Calculated properties

- ZrCrSc2Ge4Se12 [No. 5]: r2SCAN+rVV10 (remark: the magnetic order is undecided) largest local moment 2.87 μ_B, magnetic polarization J 0.00 T, magnitude of the spin polarisation P at the Fermi energy 0.00 %, min(E_non-FM) − EFM -2 meV per magnetic atom
- W3ZrSr2Ba2O6N6 [No. 9]: r2SCAN+rVV10 G 65 GPa, Young modulus 169 GPa
- (100) PdRb2Si5S12 surface [No. 85]: r2SCAN meta-GGA E_vac − E_VBM 4.90 eV
- SrTa2O4 [Pmmn]: HSE06 hybrid DFT calculated bandgap energy 1.80 eV
- VHfO4F [No. 85]: r2SCAN+rVV10 formation energy -3.22 eV per atom
- (10-10) Pt3B surface [No. 182]: RPBE vacuum work function 5.20 eV
- BaV4O10 [C2/m]: r2SCAN meta-GGA formation energy -2.75 eV per atom
- (001) Zr8C5O4 surface [No. 71]: r2SCAN meta-GGA E_ads(H) from r2SCAN -0.13 eV
- NbNaN2 [No. 166]: HSE06 hybrid DFT calculated Eg^dir 2.27 eV, calculated fundamental gap including spin–orbit effects 1.94 eV, calculated density 5.05 g/cc, ΔE vs. competing phases 14 meV per atom
- Ga4Sc11PbO24 [No. 1]: HSE06 hybrid DFT calculated density 4.89 g/cc
- TaSn2Ba3KO10 [No. 107]: r2SCAN meta-GGA elongation of the equilibrium crystal shape 1, fraction of the Wulff shape covered by the predominant {hkl} family 47 %, E_form (5 nm NP) -2.540 eV per atom
- BeRbP [No. 129]: r2SCAN+rVV10, with faces that a learned potential relaxed and DFT didn't formation energy of a 5 nm nanoparticle from MLIP-relaxed slabs (no DFT relaxation) -0.416 eV per atom
- Rh3Si [No. 140]: r2SCAN meta-GGA V/N 13.3 Å³/atom
- Ti2RuBe [P4/mmm], (102) surface: r2SCAN meta-GGA surface energy 2.51 J m-2
- (211) RhAlF6 surface [No. 225]: r2SCAN meta-GGA surface energy 1.16 J m-2
- Hf2CdMgN4 [No. 13]: r2SCAN meta-GGA shallow-donor binding energy in the hydrogenic effective-mass approximation 1.0 meV, hydrogenic donor radius 78.0 Å, static dielectric constant for point-charge screening 87.3
- silver tetrachlorogallate (AgGaCl4) [No. 112]: r2SCAN+rVV10 hole self-trapping energy 0.78 eV, self-trapped hole level depth 1.35 eV, hole polaron hopping barrier 0.21 eV
- Li9Ba2Cu19 [P-3m1]: r2SCAN+rVV10 V/N 17.2 Å³/atom
- (001) TaS2Cl2 surface [No. 12]: r2SCAN+D4 surface energy 0.10 J m-2
- In17Ir4Y19 [No. 83], Vac_In (q = 0) defect, indium chemical potential at its upper limit: r2SCAN meta-GGA E_form 1.69 eV
- (310) Os3ReHf4 surface [No. 229]: r2SCAN+rVV10 surface energy 3.62 J m-2
- NaHf12Ru10Bi4 [P4/mmm]: r2SCAN meta-GGA bulk modulus B0 89 GPa
- AgAsS2 [No. 148]: r2SCAN meta-GGA formation energy -0.18 eV per atom
- (101) PdMg2O4 surface [No. 74]: r2SCAN+rVV10 surface energy 1.77 J m-2